Computed values

Formula; Space group; System; Theory; Remark; Result
low-density amorphous structure of InGaZnO₄ at 5.24 grams per cubic centimetre; -; "metal with a share of the trapped electrons at interstitial H (charge -1; with two electrons trapped on metals)"; LAK ΔSCF on r2SCAN geometries; "not checked against measurements; a learned potential made the glass; without the cell's charged background, about 0.2 eV higher per unit of positive charge; some sites may ionize in a larger cell; some sites aren't minima in HSE06; most sites include a lasting rearrangement of the glass; most sites are probably less stable than at charge +1"; "core-level In 3d binding-energy shift (relative to its element's mean in the defect-free film, mean over 37 sites where that is In) -0.37 eV; core-level In 3d binding-energy shift (relative to its element's mean in the defect-free film, lowest of 37 sites where that is In) -1.24 eV; core-level In 3d binding-energy shift (relative to its element's mean in the defect-free film, highest of 37 sites where that is In) 0.38 eV; core-level In 3d binding-energy shift (relative to its element's mean in the defect-free film, mean over the 14 sites where it's bonded to 4 O) -0.40 eV"
diffusion of the Ni vacancy along the coincidence interface of Si-terminated NiSi2(111) with Ta-terminated WC-type TaN(0001); -; 7:12 lattice match, 10.9° rotation, strains of -1% and -1% in TaN; r²SCAN; "this method missed its lab check; an idealized interface"; segregation energy from the same defect in bulk NiSi2 (negative if bound) -0.58 eV
baddeleyite-type hafnium oxide; -; strontium–tungsten complex (Sr_Hf–W_Hf), -2 charge state, S = 1, near-C1 symmetry; r2SCAN on HSE06 geometries; -; "net spin on all the Hf atoms 0.10 electrons; net spin on all the O atoms 0.46 electrons; net spin on all the Sr atoms 0.00 electrons; net spin on all the W atoms 1.44 electrons"
CuAl₂ (copper dialuminide); I4/mcm; randomly distributed substitutional Ni on Cu sites, 74% of Cu sites, equivalent to 24.8 per 100 total lattice sites; PBEsol; -; "shortest distance from Cu to the nearest Cu 2.33 Å; shortest distance from Cu to the nearest Ni 2.35 Å; shortest distance from Cu to the nearest Al 2.49 Å; shortest distance from Ni to the nearest Ni 2.38 Å; shortest distance from Ni to the nearest Al 2.43 Å; shortest distance from Al to the nearest Al 2.70 Å"
V_C near the SiO₂/4H-SiC(11̄00) interface; -; 5.6 Å past interface 2 into 4H-SiC, position bonded to 4 silicon atoms; HSE06; one site in one model; "net spin moment (charge state -2) 0.00 μB; shortest distance across the vacancy, Si-Si (charge state -2) 2.42 Å"
gaseous Ta(SH)4; -; name: tetrakis(sulfanyl)tantalum; binary-encounter-Bethe (BEB) theory on G0W0 levels//ωB97X-D3(BJ); not checked against measurements; "peak total electron-impact ionization cross section 22.7 Å²; electron energy at the peak of the ionization cross section 60 eV"
hexagonal gallium nitride; -; gold-on-gallium substitution, charge +1, spin 3/2, about C3v symmetry, nucleus: N with 4 Ga at 1.94 to 1.95 Å, 4.92 Å from the atom with the most spin, mean of 3 alike; HSE06; -; "principal ¹⁴N hyperfine value (smallest in size) 0.39 MHz; principal ¹⁴N hyperfine value (middle in size) 0.41 MHz; principal ¹⁴N hyperfine value (largest in size) 1.81 MHz; core-polarization part of the isotropic ¹⁴N hyperfine coupling -0.43 MHz"
sinoite (disilicon dinitride oxide); -; carbon–phosphorus complex (C_N–P_Si), charge +1, spin 1/2, about C1 symmetry, nucleus: O with 2 Si at 1.61 to 1.63 Å, 2.79 Å from the atom with the most spin; PBEsol on HSE06 geometries; -; "isotropic ¹⁷O hyperfine coupling a 0.58 MHz; axial ¹⁷O hyperfine coupling b (A∥ = a + 2b) -3.40 MHz; quadrupole coupling eQVzz/h of ¹⁷O -4.85 MHz; net spin on the atom (in its Voronoi cell) 0.019 electrons"